crystal  case  functional  remark  screening function (1.1 Å apart)  screening function (1.2 Å apart)  screening function (1.3 Å apart)  screening function (1.4 Å apart)  screening function (1.5 Å apart)  screening function (1.6 Å apart)
isolated neutral F–Xe atom pair  lowest electronic state found, the interaction energy over the bare nuclei's repulsion  scalar-relativistic r²SCAN  not checked against measurements  0.00761  0.00504  0.00333  0.00218  0.00141  0.000879